With HSE06+D3, we obtain for BeAg2SiTe4 (I-4) a formation energy per atom of -0.18 eV per atom. With r²SCAN+rVV10, we obtain for ordered Hg0.8Cd0.2Te0.8Se0.2 (I-4) a D_calc of 7.46 g/cm^3, an energy above the convex hull of competing phases of 34 meV atom⁻¹ and a cohesive energy of 1.94 eV per atom. With DFT-PBEsol, we obtain for Pd2Ti (I4/mmm) a formation energy per atom of -0.64 eV per atom. Calculations on Sc2TiO5 (Cmc21) (start: r²SCAN) with GW (G₀W₀@r²SCAN) yield a calculated bandgap of 5.53 eV.